Computed values

crystal & space group & system & theory & calculated smallest direct gap [eV] \\
\hline
monoclinic BaAs3 & P2_1/c & - & GW (G0W0@r2SCAN) & 1.868 \\
trigonal Cs3F2Cl & P-3m1 & - & HISS & 6.938 \\
trigonal Cd2ZnS2Te (11-20) & P3m1 & film 8.3 angstroms in thickness & HSE03+SOC & 1.898 \\
CaHgI2 & R-3m & (11-20) surface, 19.7 Å film & HSEsol & 3.868 \\
Ba4PBiO & I4mm & (100) surface, 5.1 Å film & r2SCAN+rVV10 & 0.733 \\
Al3As2Sb & Pmn21 & (010) surface, 12.4 Å film & HSE06 hybrid DFT & 1.787 \\
Ba2Au2Sn & Immm & (010) surface, 6.4 Å film & r2SCAN+SOC & 0.420 \\
monoclinic AgIBr2 (100) & C2/m & film 3.7 angstroms in thickness & r2SCAN+D4 & 1.178 \\